Simulation summary

FeZr31N32 (Pm-3m) / r2SCAN / V/N: 12.0 A^3/atom
orthorhombic BiSbSe3 (Pnma) / r2SCAN+rVV10 / V/N: 28.3 A^3/atom
Mn2FeAl3 (P4/mmm) / r2SCAN / V/N: 13.3 A^3/atom
Zr3N2 (C2/m) / r2SCAN / V/N: 14.6 A^3/atom
Ti2LiN3 (Immm) / r2SCAN / V/N: 9.3 A^3/atom
MnCd4SeS4 (I-4) / r2SCAN+rVV10 / V/N: 24.9 A^3/atom
RuGa16La7O36 (P1) / r2SCAN / V/N: 12.8 A^3/atom
Ti3Pd7 (Pmmm) / r2SCAN / V/N: 15.1 A^3/atom